Calculated properties

bare β-Ga2O3(010), surface Ga atom (bonded to 5 O; 1.8 Å below the adsorbate-free surface's top heavy atom) beside reacted SiH2I2 (split into SiH2 (on O) and 2 × I (on Ga)), coverage 0.73 per nm²
functional: HSE06 ΔSCF on r²SCAN+rVV10 geometries
remark: its lab check passed, but had no case like this; the surface is metastable, as it has a lower form; other products may be lower
core-level Ga 2p3/2 binding-energy shift (relative to the substrate's own line): 0.75 eV